First-principles data

Q: What does DFT (PBE) give for CsOH·4H<sub>2</sub>O in #1?
A: The formation energy from the elements is -1.10 eV atom⁻¹.

Q: What does r2SCAN meta-GGA give for F6 Mo1 Ni1 in #225?
A: The formation energy from the elements is -2.50 eV atom⁻¹.